Compound  Case  Functional  Remark  Result
hydroxylated monoclinic ZrO2(-111), with 4.5 bridging OH per nm², carrying the product of Ru(C6H6)(chd) → Ru(C6H6)* + chd  reaction Ru(C6H6)* + H2 → RuH(C6H6·H)*, 1.33 nm² supercell  HSE06-D3(BJ)//r²SCAN+rVV10  not checked against measurements; a lower path may exist  activation barrier from the adsorbed state 0.46 eV; TS energy relative to separated reactants 0.27 eV
θ-TaN(0001) with 1 ML NH on the next-layer N sites  reaction N-H* + MoF6 → N-MoF5* + HF, 0.89 nm² supercell  optB88-vdW//r²SCAN+rVV10  r2SCAN+rVV10 missed its lab check on barriers; includes a rearrangement of the surface; its electronic state is in doubt  activation barrier from the adsorbed state 1.53 eV
disordered RuO2 layer on Ru(0001), with 3.8 OH per nm² (a model of ruthenium's native oxide), carrying the product of O-H* + MoOCl4 → O-MoOCl3* + HCl  reaction MoOCl3* + H2 → MoHOCl2* + HCl, 1.57 nm² cell  r²SCAN+rVV10  not checked against measurements; one patch of a glass that a learned potential made  activation barrier from the adsorbed state 1.02 eV; TS energy relative to separated reactants 0.89 eV; reaction energy from the separated reactants to the adsorbed products 0.76 eV; E(separated products) − E(separated reactants) 1.02 eV; by-product desorption energy 0.26 eV
amorphous MoO3 with 4.1 OH per nm² (a model of molybdenum's native oxide), carrying the product of O-H* + Ru(tmm)(CO)3 → O-Ru(CO)3(tmm·H)*  reaction Ru(CO)3(tmm·H)* + H2 → RuH(CO)3(tmm·H)* + H* (with that H on an atom that held the fragment), 1.46 nm² cell  HSE06-D3(BJ)//r²SCAN+rVV10  not checked against measurements; a lower path may exist; its electronic state is in doubt; one patch of a glass that a learned potential made; the path was followed in a higher electronic state  activation barrier from the adsorbed state 1.85 eV; TS energy relative to separated reactants 1.63 eV
bare TiN(100)  reaction CHO2* + H2 → HCOOH + H* at a full inhibitor layer of HCOOH (bound by HCOOH → CHO2* + ½ H2; 5.6 per nm²), 1.78 nm² cell  optB88-vdW//r²SCAN+rVV10  r2SCAN+rVV10 missed its lab check on layers' densities and losses; a higher saddle may lie on the way  activation barrier from the adsorbed state 2.05 eV; TS energy relative to separated reactants 1.94 eV
hydroxylated wurtzite ZnO(0001), with 5.6 bridging OH per nm²  reaction Ru(dmbd)(CO)3 → RuC9H10O3* (in which the surface's O-H bond parts; Ru(dmbd)(CO)3 = tricarbonyl(2,3-dimethylbutadiene)ruthenium), 1.08 nm² cell  r²SCAN+rVV10  this method missed its lab check on barriers; a lower, reacted state exists; the polar slab has an unscreened field  activation barrier from the adsorbed state 0.55 eV
Si(100) (2×1) reconstructed surface with every dimer atom capped by one H  reaction Si-H* + Mo(NtBu)2(NMe2)2 → Si-NMe2* + MoH(NtBu)2(NMe2) (Mo(NtBu)2(NMe2)2 = bis(tert-butylimido)bis(dimethylamido)molybdenum), 2.36 nm² supercell  r²SCAN+rVV10  this method missed its lab check on barriers; a lower path may exist  activation barrier from the adsorbed state 0.87 eV; TS energy relative to separated reactants 0.19 eV
amorphous InGaZnO4 surface with an OH density of 6.9 nm⁻²  reaction Hf(MeCp)2Me(OMe) → Hf(MeCp)2(OMe)* + Me* (with one of the surface's OH pulled off it and onto the Hf in the product's settled form, so that the unit has no bond to the surface; Hf(MeCp)2Me(OMe) = methoxo(methyl)bis(methylcyclopentadienyl)hafnium), 1.16 nm² supercell  r²SCAN+rVV10  this method missed its lab check on barriers; one patch of a glass that a learned potential made; the slab has a lower form  activation barrier from the adsorbed state 0.62 eV; TS energy relative to separated reactants -1.03 eV
methyl-terminated amorphous SiO2 with residual OH (2.8 Si-CH3 and 1.4 OH per nm²), a model of SiOCH  reaction C2H3O2* + HCl → AcOH + Cl* at a full inhibitor layer of acetic acid (bound by AcOH + OH* → C2H3O2* + H2O; 0.7 per nm²), 1.45 nm² supercell  optB88-vdW//r²SCAN+rVV10  r2SCAN+rVV10 missed its lab check on layers' densities and losses; a higher saddle may lie on the way; one patch of a glass that a learned potential made; the saddle covers only part of the step; the slab may have a lower form  activation barrier from the adsorbed state 0.67 eV; TS energy relative to separated reactants 0.25 eV
bare W(110)  reaction C2H5S* → C2H5* + S* at a full inhibitor layer of diethyl disulfide (bound by Et2S2 → 2 C2H5S*; 2.7 per nm²), 1.48 nm² cell  r²SCAN+rVV10  this method missed its lab check on layers' densities and losses  energy barrier to reaction 0.25 eV
pristine Ru(0001)  reaction C4H11OSi* → CH2* + C3H9OSi* at a full inhibitor layer of methoxytrimethylsilane (bound by SiMe3(OMe) → SiC4H11O* + ½ H2; 2.5 per nm²), 1.57 nm² supercell  r²SCAN+rVV10  this method missed its lab check on layers' densities and losses; an unconfirmed saddle; some of the layer's molecules broke further as it was packed  energy barrier to reaction 0.18 eV
amorphous HfO2 surface with an OH density of 6.7 nm⁻²  reaction O-H* + GaCl3 → O-GaCl2* + HCl, 1.19 nm² supercell  ωB97M-V//r²SCAN+rVV10  r2SCAN+rVV10 missed its lab check on barriers; a lower path may exist; includes a surface proton's move; one patch of a glass that a learned potential made; the products lie above the transition state; the saddle covers only an earlier part of the step  activation barrier from the adsorbed state 1.16 eV
2×1 reconstruction of the Si0.5Ge0.5 (100) surface terminated with one hydrogen per dimerized atom  reaction Ge-H* + RuCp2 → Ge-Ru(C5H5)* + CpH (RuCp2 = bis(cyclopentadienyl)ruthenium), 1.22 nm² supercell  r²SCAN+rVV10  this method missed its lab check on barriers; one random arrangement of the alloy  activation barrier from the adsorbed state 1.84 eV; TS energy relative to separated reactants 1.26 eV
amorphous Ta2O5 with 4.7 OH per nm², carrying the product of O-H* + Ru(cymene)(chd) → O-Ru(cymene)(chd·H)*  reaction Ru(cymene)(chd·H)* + H2 → RuH(cymene)(chd·H)* + H* (with that H on an atom that held the fragment), 1.27 nm² cell  rev-vdW-DF2//r²SCAN+rVV10  not checked against measurements; a lower path may exist; one patch of a glass that a learned potential made; the slab has a lower form  activation barrier from the adsorbed state 0.99 eV; TS energy relative to separated reactants 0.88 eV
bare Rh(111)  reaction [C5H14NSi]* + Ru(EtCp)2 → EtCp* + [C5H14NSi]Ru(EtCp)* (Ru(EtCp)2 = bis(ethylcyclopentadienyl)ruthenium) at a full inhibitor layer of (dimethylamino)trimethylsilane (bound by SiMe3(NMe2) → SiC5H14N* + ½ H2; 2.0 per nm²), 0.99 nm² cell  optB88-vdW//r²SCAN+rVV10  not checked against measurements; crowded by its periodic images; from a constrained structure, not a true saddle; its electronic state is in doubt; r2SCAN+rVV10's magnetism here may be an artefact  activation barrier from the adsorbed state 6.16 eV
a-Si3N4 surface at coverages of 4.3 nm⁻² for F and 4.3 nm⁻² for NH  reaction Ru(dmbd)(CO)3 → Ru(dmbd)(CO)2* + CO (Ru(dmbd)(CO)3 = tricarbonyl(2,3-dimethylbutadiene)ruthenium), 1.16 nm² supercell  ωB97M-V//r²SCAN+rVV10  r2SCAN+rVV10 missed its lab check on barriers; a higher saddle may lie on the way; an unconfirmed saddle; its edge-sharing tetrahedra may be unusually reactive; one patch of a glass that a learned potential made; the slab has a lower form  activation barrier from the adsorbed state 1.55 eV; TS energy relative to separated reactants 0.67 eV
pristine Pt(111)  reaction HfCp(NMe2)3 → Hf(C5H5)(NMe2)2* + NMe2* (HfCp(NMe2)3 = (cyclopentadienyl)tris(dimethylamido)hafnium), 1.07 nm² supercell  optB88-vdW//r²SCAN+rVV10  r2SCAN+rVV10 missed its lab check on barriers; crowded by its periodic images; its electronic state is in doubt; other bonds change too; the saddle covers only part of the step; the saddle may be that of another motion  activation barrier from the adsorbed state 0.44 eV; TS energy relative to separated reactants -2.25 eV
pristine Cu(111)  reaction C6H9* + H2O → BuCCH + OH* at a full inhibitor layer of 1-hexyne (bound by BuCCH → C6H9* + ½ H2; 6.1 per nm²), 1.48 nm² supercell  RPBE//r²SCAN+rVV10  r2SCAN+rVV10 missed its lab check on layers' densities and losses; includes a rearrangement of the surface  activation barrier from the adsorbed state 1.15 eV
SiC (4H polytype, (0001) surface, one OH bound to each top Si)  reaction O-H* + HfCp(NMe2)3 → O-Hf(C5H5)(NMe2)2* + HNMe2 (HfCp(NMe2)3 = (cyclopentadienyl)tris(dimethylamido)hafnium), 0.98 nm² supercell  optB88-vdW//r²SCAN+rVV10  r2SCAN+rVV10 missed its lab check on barriers; a higher saddle may lie on the way; on the hexagonally stacked one of this polytype's two terraces  activation barrier from the adsorbed state 0.23 eV; TS energy relative to separated reactants -0.75 eV
bare C54-phase TiSi2(001)  reaction C6H6N* + H2 → aniline + H* at a full inhibitor layer of aniline (bound by aniline → C6H6N* + H*; 4.5 per nm²), 1.57 nm² supercell  RPBE//r²SCAN+rVV10  r2SCAN+rVV10 missed its lab check on layers' densities and losses; the slab has a lower form  activation barrier from the adsorbed state 0.97 eV; TS energy relative to separated reactants 1.15 eV
pristine Co(0001)  reaction Hf(NEtMe)4 → C12H31HfN4* + H* (by C-H scission; Hf(NEtMe)4 = tetrakis(ethylmethylamido)hafnium), 1.47 nm² supercell  r²SCAN+rVV10  this method missed its lab check on barriers  activation barrier from the adsorbed state 0.67 eV; TS energy relative to separated reactants -1.93 eV
wurtzite CoO(0001) with 5.7 bridging OH per nm² (a model of native cobalt oxide)  reaction MoCl5 → MoCl4* + Cl* at a full inhibitor layer of 3-hexyne (bound by hexyne + H* → C6H11*; 2.8 per nm²), 1.40 nm² supercell  rev-vdW-DF2//r²SCAN+rVV10  not checked against measurements; from a constrained structure, not a true saddle; its electronic state is in doubt; the adsorbed precursor is ionized, so this holds only at about one per cell; this method nearly closes the oxide's gap  activation barrier from the adsorbed state 1.55 eV
pristine NiAl(110)  reaction Hf(NEtMe)4 → Hf(NEtMe)3* + NEtMe* (Hf(NEtMe)4 = tetrakis(ethylmethylamido)hafnium), 0.92 nm² supercell  rev-vdW-DF2//r²SCAN+rVV10  r2SCAN+rVV10 missed its lab check on barriers; crowded by its periodic images  activation barrier from the adsorbed state 0.58 eV; TS energy relative to separated reactants -1.39 eV
adsorbate-free Ge(100) with p(2×2) dimer buckling  reaction Si3H8 → Si2H5* + SiH3*, 1.28 nm² supercell  HSE06-D3(BJ)//r²SCAN+rVV10  r2SCAN+rVV10 missed its lab check on barriers; a lower path may exist  activation barrier from the adsorbed state 1.05 eV; TS energy relative to separated reactants -0.05 eV